DFT results

adsorbate-free α-Al2O3(0001), band of the Al-O stretch of O bonded to two Al and Hf (one mode per cell) at the reacting site after the step HfCl4 → HfCl3* + Cl*, 1.4 nm² cell; PBEsol (remark: not checked against measurements; other bonds also changed, which the equation doesn't show; the product may have lower forms; less sure, as it couples to atoms that were held); absolute IR intensity A per cell (E-field perpendicular to the surface) 50 km/mol
clean (110) face of TiO2 in the rutile structure, surface Ti atom (bonded to 5 O, and to C of the adsorbate; 0.9 Å below the adsorbate-free surface's top heavy atom) beside the adsorbed product of the step InMe3 → InMe2* + Me*, coverage 0.87 per nm²; r2SCAN on r2SCAN+rVV10 geometries (remark: the product may have lower forms); atoms-in-molecules (AIM) charge on Ti in the ground state 2.21 e
O vacancy with 2 added H atoms near the amorphous Al2O3/amorphous SiO2 interface, 5.2 Å into the amorphous Al2O3 from interface 1; HSE06 (remark: one site in one model; the passivant doesn't stay bonded at the defect); net spin moment of the cell at charge +3 1 μB; Hirshfeld spin population of the most spin-polarized atom, Al, charge state +3 0.29 μB
β-Si3N4(0001) with 6.0 NH2 and 6.0 NH per nm², band of the less bonded N-H stretch of hydrogen-bonded NH2 bonded to Hf and Si (one mode per cell) at the reacting site before the step N-HfCl3* + N2H4 → N-HfCl2(NHNH2)* + HCl (earlier: HfCl4 binds at N-H and loses Cl as HCl), 1.5 nm² cell; r2SCAN+rVV10 (remark: such values missed their lab check in r2SCAN+rVV10); vibrational frequency in the harmonic approximation 3474 1/cm; harmonic wavenumber ν̃ of the deuterated analogue (D instead of H) 2543 1/cm
amorphous mixed oxide of indium, gallium and zinc in the atomic proportions 3:2:1, O atom (bonded to 2 Ga and 1 Zn; 2.29 Å from the defect) at interstitial H (charge -1; as H on metal; nearest metals Ga at 1.6 Å, Zn at 1.8 Å, Ga at 2.9 Å, Ga at 3.2 Å and In at 3.4 Å); LAK on r2SCAN geometries (remark: such values missed their lab check; a learned potential made the glass; usually not the lowest form at this charge); ¹⁷O quadrupolar coupling constant C_Q 4.69 MHz
TaI5 on Al-terminated Al3Ta(110) with a preadsorbed CH3CH(CH2)CH3 density of 3.6 × 10¹⁴ cm⁻², 1.4 nm² cell; RPBE//rev-vdW-DF2 (remark: the same calculation in rev-vdW-DF2 missed its lab check on clean surfaces; the layer rearranges into a higher form than its reference, and a lower one may exist; an adsorbed state may be short-lived; it binds differently on the clean surface); adsorption energy difference from the bare surface (positive if weaker) 2.48 eV
hydroxyl-terminated hexagonal La2O3(0001) with a surface OH density of 10.0 nm⁻², band of the bend of OH bonded to Hf and two La (the 2nd highest in wavenumber of 4 such; one mode per cell) at the reacting site before the step O-HfCl3* + H2O → O-HfCl2(OH)* + HCl (earlier: HfCl4 binds at O-H and loses Cl as HCl), 1.2 nm² cell; rev-vdW-DF2 (remark: not checked against measurements; one of several forms of this termination); absolute IR intensity A per cell (E-field perpendicular to the surface) 10 km/mol
short-circuited Pt(111)/wurtzite Al0.67Sc0.33N(0001)/Pt(111) capacitor, 8 cation planes thick, ordered alloy with zigzag chains of the rarer cation, fcc Pt strained to fit the film, single domain, with 1/3 O added for each outermost cation at its top interface, polarized away from the top interface, planes counted from the interface that the polarization points away from; r2SCAN+rVV10 (remark: not checked against measurements; an interface reacted); out-of-plane polar displacement of cations relative to anions in cation layer 7 0.53 Å; out-of-plane polar displacement of cations relative to anions in cation layer 8 0.58 Å
CuAu-I ordered InGaAs2 (space group P-4m2), Si on In's site next to a vacancy of Ga, In and Ga in alternate (001) planes (the real alloy is mostly random), charge -2, C1 symmetry, local vibrational mode: the 3rd highest of 3; PBEsol at r2SCAN's lattice; vibrational wavenumber in the harmonic approximation using a cell with 64 sites and a single k point 332 1/cm
cleavage of the Si–C bond in Si(OH)3-CH3, a molecular model of low-k organosilicate glass, by the F⁻ ion in water, 2 further explicit waters, etchant at 1 mol/L, associative path; PBE0-D3(BJ)/SMD//B3LYP-D4 (remark: this method missed its lab check; the change with temperature is unreliable); log₁₀(k_TST/s⁻¹) per bond (80 °C, [etchant] = 1 M) -9.8
Mo diffusion along the Σ5 (310)[001] symmetric tilt grain boundary in fcc Rh; RPBE (remark: the same calculation in r2SCAN missed its lab check); barrier to molybdenum migration by an interstitial or interstitialcy mechanism along [001] 0.39 eV; barrier to molybdenum migration by an interstitial or interstitialcy mechanism along [1-30] 0.57 eV
(001)-oriented monoclinic HfO2 after surface hydroxylation (7.6 × 10¹⁴ OH/cm² in bridging sites), C atom (in C5HF6O2; bonded to H and 2 C) of reacted hexafluoroacetylacetone (enol) (split into C5HF6O2 (on Hf) and H (on O)), coverage 0.95 per nm²; r2SCAN on r2SCAN+rVV10 geometries (remark: other products may be lower); atoms-in-molecules (AIM) charge on C in the ground state 0.00 e; Q_Bader of C (final state, incl. core-hole charge) -1.23 e; extra electrons in the adsorbate's Bader volumes with the core hole relative to the ground state (overestimate of charge transfer) 0.11
homogeneous gas-phase reaction of the Sn(N(CH3)2)4 precursor with Si2H6 (silylated product Sn(N(CH3)2)3(SiH3), byproduct SiH3N(CH3)2); transition-state theory with Eckart tunneling on PBE0-D3(BJ)//ωB97X-D3(BJ) (remark: not checked against measurements); decadic logarithm of the reaction rate constant in cm³ per molecule per second at 100 °C in the high-pressure limit -26.5; decadic logarithm of the reaction rate constant in cm³ per molecule per second at 200 °C in the high-pressure limit -24.2; decadic logarithm of the reaction rate constant in cm³ per molecule per second at 300 °C in the high-pressure limit -22.7; decadic logarithm of the reaction rate constant in cm³ per molecule per second at 400 °C in the high-pressure limit -21.6
indium zinc oxide (amorphous, 1 In per 2 Zn), O atom (bonded to 2 In and 2 Zn; to 2 In and 3 Zn without the defect; 3.41 Å from the defect) at an O vacancy holding two H (charge 0; as two H on metals; the missing O was bonded to 2 In and 2 Zn; nearest metals In at 2.1 Å, Zn at 2.2 Å, Zn at 2.4 Å, In at 2.8 Å and Zn at 3.0 Å); HSE06 on r2SCAN geometries (remark: such values missed their lab check; a learned potential made the glass; includes a lasting rearrangement of the glass); ¹⁷O quadrupolar coupling constant C_Q 1.79 MHz
α-tungsten, vanadium on a lattice site complexed with a monovacancy, in the lowest form on its migration path; PBEsol (remark: a rival form or path lies close; this method missed its lab check); lowest principal elastic dipole moment (positive sign: defect expands the lattice) -16.3 eV; intermediate principal elastic dipole component (sign convention: positive = expansive) -16.2 eV; largest principal value of the elastic dipole tensor (positive for lattice expansion) -15.8 eV
O vacancy with 2 N in place of 2 O beside it near the interface of amorphous Al2O3 on β-Ga2O3(-201), 1.1 Å into the amorphous Al2O3 from interface 1; HSE06 (remark: one site in one model; involves a charge at which two N have bonded as N2 or its anion; the defect moves or rebonds away from this site); net spin moment of the cell at charge +2 0.00 μB